DFT results

When MoOF adsorbed on the Mo (111) facet is calculated with rev-vdW-DF2, the minimum Mo(ads)-Mo(surf) bond distance is 2.52 angstrom, the smallest bond length between F of the adsorbate and Mo of the surface is 2.15 angstrom, the smallest bond length between O of the adsorbate and Mo of the surface is 2.07 angstrom, the intra-adsorbate Mo–F bond length is 2.05 angstrom and the intra-adsorbate Mo–O bond length is 1.95 angstrom.